Computed values

compound & symmetry & case & functional & V/N [A^3/atom] \\
\hline
BaSiO3 & R-3m & -1.5% biaxial strain in the (0001) plane & CHGNet 0.3.0 (machine-learned potential) & 12.0 \\
CoNi & R$\bar{3}$m & at 9 GPa & MACE-MPA-0 (machine-learned potential) & 10.6 \\
ScBi & Pm$\bar{3}$m & - & DFT (r2SCAN) & 25.6 \\
Y$_{3}$PdNiCuSi$_{3}$ & P$\bar{6}$ & - & hybrid DFT (HSE06) & 17.7 \\